Calculated properties

Cr16O25 (space group P-3) / r2SCAN+U / bulk modulus B: 186 GPa
TiTcN (space group P4/mmm) / r2SCAN / volume: 11.2 A^3/atom
TaW2ReS8 (space group Pmmn, orthorhombic) / HSE06 / theoretical bandgap: 1.50 eV
Cs4HgGa12Sb6P4 (space group I-43m, cubic) / HSE06 / theoretical bandgap: 1.39 eV
TiWSi4 (space group P4/mmm) / r2SCAN / volume: 13.7 A^3/atom
Ca2Ni2Cd (space group Immm) / r2SCAN, from the Fermi surface / mean plasma energy ħω_p: 4.49 eV
ThMo6Se8 (space group R-3), (21-31) surface / r2SCAN+rVV10 (remark: perhaps lowered by a distortion) / surface energy γ: 0.99 J/m2
CaCuO2 (space group P4/mmm) / r2SCAN+U / mean free path at which the normalized cumulative κph reaches 0.5 at 300 K in r²SCAN+U BTE calculations: 9.6 nm / four-phonon scattering fraction for heat-carrying modes at 300 K from the Boltzmann transport equation with r2SCAN+U: 15.0 %